Calculated properties

[r²SCAN] amorphous Ga2O3, O atom (bonded to 3 Ga; 3.28 Å from the defect) at an O vacancy (charge +2; the missing O was bonded to 3 Ga; nearest metals Ga at 1.8 Å, Ga at 2.5 Å, Ga at 2.5 Å, Ga at 2.5 Å and Ga at 3.1 Å) (remark: such values missed their lab check; a learned potential made the glass; includes a lasting rearrangement of the glass): oxygen-17 quadrupolar coupling C_Q = 5.44 MHz, electric-field-gradient (EFG) asymmetry η = 0.58
[LAK on r²SCAN geometries] amorphous In-Zn-O with In:Zn = 5:1, O atom (bonded to 4 In at 2.04 to 2.30 Å), melt-quench model no. 6, without defects (remark: such values missed their lab check; a learned potential made the glass): oxygen-17 quadrupolar coupling C_Q = 2.47 MHz
[LAK on r²SCAN geometries] amorphous InGaZnO_x (In/Ga/Zn molar ratio 2/3/1), O atom (bonded to 2 In and 2 Ga at 1.85 to 2.38 Å), melt-quench model no. 7, without defects (remark: such values missed their lab check; a learned potential made the glass): oxygen-17 quadrupolar coupling C_Q = -3.85 MHz
[LAK on r²SCAN geometries] amorphous In-Ga-O with In:Ga = 1:5, O atom (bonded to 3 Ga; 3.31 Å from the defect) at an O vacancy with one H 3.0 Å away (charge -1; as H on metal; the missing O was bonded to 3 Ga; the metals nearest to the vacant site are Ga at 1.4 Å, Ga at 1.7 Å, Ga at 2.2 Å, Ga at 3.5 Å and Ga at 3.5 Å) (remark: such values missed their lab check; a learned potential made the glass; metals trap two of the electrons, and in HSE06 such forms are almost never as stable as charge +1; includes a lasting rearrangement of the glass): oxygen-17 quadrupolar coupling C_Q = 5.73 MHz
[r²SCAN] amorphous In-Zn-O with In:Zn = 1:1, O atom (bonded to 3 In; 3.22 Å from the defect) at an O vacancy holding one H (charge +1; as H on metal; the missing O was bonded to 3 In and 1 Zn; nearest metals Zn at 1.8 Å, In at 2.2 Å, In at 2.3 Å, In at 2.8 Å and In at 2.9 Å) (remark: such values missed their lab check; a learned potential made the glass): oxygen-17 quadrupolar coupling C_Q = 4.41 MHz, electric-field-gradient (EFG) asymmetry η = 0.25
[LAK on r²SCAN geometries] amorphous InGaZnO_x (In/Ga/Zn molar ratio 4/2/3), O atom (bonded to 3 In and 1 Zn; 3.96 Å from the defect) at an O vacancy (charge +2; the missing O was bonded to 2 In, 1 Ga and 1 Zn; nearest metals In at 2.1 Å, Zn at 2.3 Å, Ga at 2.5 Å, In at 2.7 Å and In at 3.4 Å) (remark: such values missed their lab check; a learned potential made the glass): oxygen-17 quadrupolar coupling C_Q = -2.94 MHz
[LAK on r²SCAN geometries] amorphous InGaZnO_x (In/Ga/Zn molar ratio 1/1/4), O atom (bonded to 4 Zn; 2.66 Å from the defect) at an O vacancy holding one H (charge -1; as H on metal; the missing O was bonded to 1 In and 2 Zn; nearest metals Zn at 1.6 Å, Zn at 1.8 Å, In at 1.8 Å, In at 2.8 Å and Zn at 2.8 Å) (remark: such values missed their lab check; a learned potential made the glass; metals trap two of the electrons, and in HSE06 such forms are almost never as stable as charge +1): oxygen-17 quadrupolar coupling C_Q = 1.94 MHz
[r²SCAN with semicore states] amorphous In-Ga-O with In:Ga = 1:2, O atom (bonded to 2 In and 1 Ga at 1.84 to 2.17 Å), melt-quench model no. 7, without defects (remark: such values missed their lab check; a learned potential made the glass): oxygen-17 quadrupolar coupling C_Q = 4.11 MHz
[LAK on r²SCAN geometries] amorphous In-Ga-Zn oxide (In:Ga:Zn = 1:3:6), O atom (bonded to 2 Ga and 1 Zn at 1.83 to 1.94 Å), defect-free, quenched sample 7 (remark: such values missed their lab check; a learned potential made the glass): oxygen-17 quadrupolar coupling C_Q = 5.34 MHz
[r²SCAN] amorphous InGaZnO_x (In/Ga/Zn molar ratio 1/4/1), O atom (bonded to 3 Ga; 2.34 Å from the defect) at interstitial H (charge -1; as a hydroxyl; nearest metals Ga at 2.4 Å, Zn at 2.4 Å, Ga at 2.5 Å, Ga at 2.5 Å and In at 2.8 Å) (remark: such values missed their lab check; a learned potential made the glass; metals trap two of the electrons, and in HSE06 such forms are almost never as stable as charge +1): oxygen-17 quadrupolar coupling C_Q = 6.32 MHz, electric-field-gradient (EFG) asymmetry η = 0.44
[r²SCAN] amorphous In-Ga-O with In:Ga = 3:1, O atom (bonded to 4 In; 3.55 Å from the defect) at an O vacancy (charge +2; the missing O was bonded to 4 In; nearest metals In at 2.1 Å, In at 2.2 Å, In at 2.4 Å, In at 2.6 Å and In at 3.5 Å) (remark: such values missed their lab check; a learned potential made the glass; the structure isn't a minimum in HSE06): oxygen-17 quadrupolar coupling C_Q = -1.83 MHz, electric-field-gradient (EFG) asymmetry η = 0.84
[r²SCAN] amorphous In-Ga-Zn oxide (In:Ga:Zn = 5:1:3), O atom (bonded to 2 In and 2 Zn; 2.40 Å from the defect) at interstitial H (charge -1; as H on metal; nearest metals Zn at 1.7 Å, In at 1.9 Å, Zn at 2.6 Å, In at 3.2 Å and In at 3.3 Å) (remark: such values missed their lab check; a learned potential made the glass; usually not the lowest form at this charge; includes a lasting rearrangement of the glass; the sign means little, as η is near 1): oxygen-17 quadrupolar coupling C_Q = -3.63 MHz, electric-field-gradient (EFG) asymmetry η = 0.96
[r²SCAN] amorphous In-Ga-Zn oxide (In:Ga:Zn = 3:1:1), O atom (bonded to 3 In and 1 Ga; 2.65 Å from the defect) at an O vacancy with one H 2.2 Å away (charge -1; as H on metal; the missing O was bonded to 4 In; the metals nearest to the vacant site are In at 1.8 Å, In at 2.0 Å, In at 2.4 Å, In at 2.6 Å and In at 3.7 Å) (remark: such values missed their lab check; a learned potential made the glass; it may ionize in a larger cell; metals trap two of the electrons, and in HSE06 such forms are almost never as stable as charge +1; the sign means little, as η is near 1): oxygen-17 quadrupolar coupling C_Q = 2.45 MHz, electric-field-gradient (EFG) asymmetry η = 0.93
[LAK on r²SCAN geometries] amorphous InGaZnO_x (In/Ga/Zn molar ratio 10/1/1), O atom (bonded to 4 In and 1 Zn; 3.94 Å from the defect) at interstitial H (charge -1; as a hydroxyl; nearest metals In at 2.4 Å, In at 2.7 Å, In at 2.8 Å, Ga at 2.9 Å and In at 3.4 Å) (remark: such values missed their lab check; a learned potential made the glass; the structure isn't a minimum in HSE06; it may ionize in a larger cell; metals trap two of the electrons, and in HSE06 such forms are almost never as stable as charge +1; includes a lasting rearrangement of the glass): oxygen-17 quadrupolar coupling C_Q = -0.85 MHz
[LAK on r²SCAN geometries] amorphous InGaZnO_x (In/Ga/Zn molar ratio 4/1/1), O atom (bonded to 2 In, 1 Ga and 1 Zn at 1.96 to 2.41 Å), melt-quench model no. 5, without defects (remark: such values missed their lab check; a learned potential made the glass): oxygen-17 quadrupolar coupling C_Q = 2.75 MHz
[HSE06 on r²SCAN geometries] low-density a-InGaZnO4 (ρ = 5.53 g/cm³), O atom (bonded to 2 In, 1 Ga and 1 Zn; to 2 In and 1 Ga without the defect; 3.43 Å from the defect) at an O vacancy with one H 4.3 Å away (charge +1; as H on metal; the missing O was bonded to 3 Ga and 1 Zn; the metals nearest to the vacant site are Ga at 2.1 Å, Zn at 2.2 Å, Ga at 2.4 Å, Ga at 2.5 Å and Ga at 3.1 Å) (remark: such values missed their lab check; a learned potential made the glass; the structure isn't a minimum in HSE06): oxygen-17 quadrupolar coupling C_Q = 3.49 MHz
[r²SCAN with semicore states] amorphous In-Ga-O with In:Ga = 2:1, O atom (bonded to 2 In and 2 Ga at 1.90 to 2.30 Å), melt-quench model no. 5, without defects (remark: such values missed their lab check; a learned potential made the glass; the sign means little, as η is near 1): oxygen-17 quadrupolar coupling C_Q = 1.99 MHz
[LAK on r²SCAN geometries] amorphous InGaZnO_x (In/Ga/Zn molar ratio 2/1/1), O atom (bonded to 1 In and 2 Ga; 3.18 Å from the defect) at an O vacancy with one H 2.2 Å away (charge -1; as H on metal; the missing O was bonded to 1 In and 2 Ga; the metals nearest to the vacant site are Ga at 1.0 Å, Ga at 1.8 Å, In at 2.7 Å, In at 3.0 Å and Zn at 3.4 Å) (remark: such values missed their lab check; a learned potential made the glass; metals trap two of the electrons, and in HSE06 such forms are almost never as stable as charge +1): oxygen-17 quadrupolar coupling C_Q = -3.39 MHz
[r²SCAN with semicore states] amorphous In-Ga-O with In:Ga = 1:1, O atom (bonded to 1 In and 2 Ga at 1.85 to 2.11 Å), melt-quench model no. 8, without defects (remark: such values missed their lab check; a learned potential made the glass): oxygen-17 quadrupolar coupling C_Q = 6.25 MHz
[r²SCAN] amorphous In-Ga-Zn oxide (In:Ga:Zn = 2:1:2), O atom (bonded to 2 In, 1 Ga and 1 Zn; 3.43 Å from the defect) at interstitial H (charge +1; as a hydroxyl; nearest metals Ga at 2.5 Å, Ga at 2.5 Å, Zn at 2.6 Å, In at 2.7 Å and In at 2.7 Å) (remark: such values missed their lab check; a learned potential made the glass; includes a lasting rearrangement of the glass): oxygen-17 quadrupolar coupling C_Q = -1.91 MHz, electric-field-gradient (EFG) asymmetry η = 0.79
[r²SCAN] amorphous In-Ga-Zn oxide (In:Ga:Zn = 5:1:6), O atom (bonded to 2 In and 2 Zn; 3.53 Å from the defect) at an O vacancy holding two H (charge +2; as one H on metal and a hydroxyl; the missing O was bonded to 4 Zn; nearest metals Zn at 1.9 Å, Zn at 1.9 Å, Zn at 2.0 Å, Zn at 2.0 Å and Ga at 3.6 Å) (remark: such values missed their lab check; a learned potential made the glass): oxygen-17 quadrupolar coupling C_Q = -1.84 MHz, electric-field-gradient (EFG) asymmetry η = 0.34
[r²SCAN] amorphous InGaZnO_x (In/Ga/Zn molar ratio 3/2/1), O atom (bonded to 1 In and 2 Ga; 3.90 Å from the defect) at an O vacancy (charge +2; the missing O was bonded to 2 In, 1 Ga and 1 Zn; nearest metals In at 2.3 Å, In at 2.3 Å, Ga at 2.3 Å, Zn at 2.4 Å and Ga at 3.6 Å) (remark: such values missed their lab check; a learned potential made the glass; includes a lasting rearrangement of the glass): oxygen-17 quadrupolar coupling C_Q = 4.56 MHz, electric-field-gradient (EFG) asymmetry η = 0.85
[LAK on r²SCAN geometries] amorphous InGaZnO_x (In/Ga/Zn molar ratio 1/3/2), O atom (bonded to 2 Ga and 1 Zn at 1.85 to 1.94 Å), melt-quench model no. 8, without defects (remark: such values missed their lab check; a learned potential made the glass): oxygen-17 quadrupolar coupling C_Q = 2.63 MHz
[r²SCAN] amorphous Ga-Zn-O with Ga:Zn = 2:1, O atom (bonded to 2 Ga and 1 Zn; 2.95 Å from the defect) at interstitial H (charge -1; as H on metal; nearest metals Ga at 1.5 Å, Ga at 2.6 Å, Ga at 2.8 Å, Ga at 3.1 Å and Zn at 3.1 Å) (remark: such values missed their lab check; a learned potential made the glass; usually not the lowest form at this charge; includes a lasting rearrangement of the glass): oxygen-17 quadrupolar coupling C_Q = 5.57 MHz, electric-field-gradient (EFG) asymmetry η = 0.31